First-principles data

CsLiZnO2 (space group #119) by hybrid DFT (HSE06) -> calculated band gap 4.2 eV
Mn2GeO6 (space group #14) by DFT (r2SCAN) -> crystal density 5.56 g/cc, cohesive energy Ec 4.98 eV atom⁻¹
Li2MnSiO4 (space group I-4), double counting: following, kelvin: 600 by PBEsol+DMFT at 600 K, paramagnetic -> paramagnetic DFT+DMFT gap 4.9 eV, DMFT long-time local moment along one axis in the paramagnetic state, maximum over sites 4.8 Bohr magnetons, largest equal-time local moment ⟨m_z²⟩^(1/2) from dynamical mean-field theory (DMFT) 4.84 Bohr magnetons
Mg(HSO4)2 (space group P21/c) by HSE06+D3 -> total magnetic moment per atom 0.0 μB per atom
K3ZnH5 (space group #140) by DFT (PBE) -> calculated band gap 3.7 eV
CoRhIr2 (space group #123) by DFT (r2SCAN) -> calculated band gap 0.0 eV
Fe3Be8Al (space group I-42d) by DFT (r2SCAN) -> total magnetic moment per atom 0.5 μB per atom
Ti4Fe4H (space group #139) by DFT (r2SCAN) -> E_form -0.2 eV atom⁻¹
MnHf(BO3)2 (space group #148) by r2SCAN+U -> E_form -2.9 eV atom⁻¹
Sr2ScRuO6 (space group #11) by DFT (r2SCAN) -> cell volume per atom 13 A^3/atom
Ba3Ho4O9 (space group #155) by DFT (PBEsol) -> crystal density 7.67 g/cc
CsMnAs (space group #129) by r2SCAN+rVV10 -> crystal density 5.16 g/cc, formation energy ΔEcp relative to the most competing phases -134 meV/atom, cohesive energy Ec 3.11 eV atom⁻¹